Crystal, System, Theory, Remark, Ea relative to separately adsorbed reactants [eV]
Me-amd* + NH₃* → HMe-amd* + NH₂* on the Rh(111) surface, "HMe-amd: N,N'-dimethylacetamidine, Me-amd: N,N'-dimethylacetamidinate", r2SCAN+rVV10//rev-vdW-DF2, the same calculation in rev-vdW-DF2 missed its lab check; the slab's lower magnetic state isn't used, 0.70
surface step HCOOH* + Cl* → HCOO* + HCl* on an Mo(110) slab carrying 8.0 preadsorbed Cl atoms per nm², surface cell area 1.12 nm², r2SCAN+rVV10//rev-vdW-DF2, "the same calculation in rev-vdW-DF2 missed its lab check on clean surfaces' barriers; the layer rearranges into a higher form than its reference, and a lower one may exist; the barrier may be far too high, as the path may not begin at the reactant's lowest pose", 1.52
the reaction cyclo[CCCH2CH2CCHCH2CH]* + O* → cyclo[CCCH2CH2CCCH2CH]* + OH* on Ru(0001), -, optB88-vdW//rev-vdW-DF2, the same calculation in rev-vdW-DF2 missed its lab check, 1.40
reaction Ir(Me-amd)(CO)2* + O* → Ir(CO)2* + CH3NC(CH3)(O)NCH3* on Ir(111), "Me-amd: N,N'-dimethylacetamidinate", r2SCAN+rVV10//rev-vdW-DF2, "the same calculation in rev-vdW-DF2 missed its lab check; only an estimate, as no saddle converged; further bonds break past the saddle", 1.51
reaction Ti(CH3CH(CH2)CH3)F3* + H* → TiF3* + CH3CH(CH3)CH3* on Al-terminated γ-TiAl(110), -, r2SCAN+rVV10//rev-vdW-DF2, the same calculation in rev-vdW-DF2 missed its lab check; a much lower path may exist; the slab's lower magnetic state isn't used, 1.35